Computed values

| Compound | Space group | Theory | Remark | Formation energy referenced to the I4/m phases of FeIr₄ and FeRh₄ [meV atom⁻¹] |
|---|---|---|---|---|
| monoclinic FeIr₃Rh | #8 | DFT (LDA) | not the ground state; doubtful: it includes the strain energy of another functional's geometry | -13.70 |